Simulation summary

Crystal; Space group; Case; Method; Calculated VBM–CBM gap [eV]
Li-Mg-Pt-Bi compound LiMgPtBi; F-43m, cubic; lattice parameters set to LiMgPtSb values; LAK; 0.00